Q: What does PBE0-D3(BJ)//ωB97X-D3(BJ) give for the gas-phase dissociative electron attachment e⁻ + GePhCl3 → GePhCl2 + Cl⁻ (remark: not checked against measurements)?
A: The thermochemical onset at 0 K is 0.39 eV.